DFT results

| crystal | symmetry | system | functional | remark | result |
|---|---|---|---|---|---|
| RbCdScN2 | P-4m2, no. 115 | - | DFT (PBE) | - | formation energy per atom -0.3 eV/atom |
| CdSnO3 | R3c, no. 161 | - | SevenNet-0 (machine-learned potential) | without LO-TO splitting | highest optical phonon frequency at Γ 645 1/cm |
| HgMg5Te6 | Cm, no. 8 | - | SCAN | - | average electron effective mass 0.20 mₑ |
| TiVSi4 | F222, no. 22 | -1.2% biaxial strain in the (100) plane | DFT (PBE) | - | mean atomic volume 13 Å^3/atom |
| ScIn2AlO6 | R3, no. 146 | - | DFT (PBEsol) | - | mean atomic volume 11 Å^3/atom |
| LaYAl2O6 | P4/mmm | +3% biaxial strain in the (001) plane | DFT (PBE) | - | mean atomic volume 11 Å^3/atom |
| HfNb7C2N6 | Pmm2 | - | r2SCAN meta-GGA | - | DOS near EF (about ±0.4 eV) 0.409 states/eV per atom |
| IrPd3Si4 | Pm, no. 6 | - | PET-OMat-S (machine-learned potential) | - | minimum optical phonon frequency ω_min at the Γ point (imaginary modes negative) 80.48 1/cm |
| ordered Al0.5In0.5N | Cm, no. 8 | +0.75% biaxial strain in the (001) plane | r2SCAN meta-GGA | - | lattice constant a 12.21 angstrom; cell parameter along the b axis 3.328 angstrom; unit cell dimension c 5.767 angstrom; ρ_calc 5.455 g/cm3; avg. NN distance rNN 1.963 angstrom; smallest first-neighbour distance of indium 2.106 angstrom |
| ordered Sc0.5In0.25Al0.25N | Pmmm, no. 47 | - | GW (G0W0 from PBE) | - | calculated bandgap energy 1.8 eV |
| TaN | P6_3mc, no. 186 | - | DFT (PBEsol) | - | DOS near EF (about ±0.2 eV) 0.207 states/eV per atom |
| Ba3ZrSn2O9 | Cmmm, no. 65 | - | SCAN | doubtful: it includes the strain energy of another functional's geometry | formation energy per atom -2.9 eV/atom |